DFT results

a-Al2O3 with F coverage of 7.2 nm⁻², surface Al atom (bonded to 3 O and F, and to F of the adsorbate; 3.2 Å below the adsorbate-free surface's top heavy atom) beside reacted XeF2 (split into Xe (with no bond to the surface) and 2 × F (on Al)), at a coverage of 0.90/nm² by HSE06 ΔSCF on r2SCAN+rVV10 geometries (remark: its lab check passed, but had no case like this; one small patch, and a learned potential made the glass; the surface is metastable, as it has a lower form; its calibration, in a metal, may not carry over; other products may be lower) => core-level Al 2p3/2 binding energy (from the vacuum level of the adsorbate-free surface, calibrated to one measured line) 82.27 eV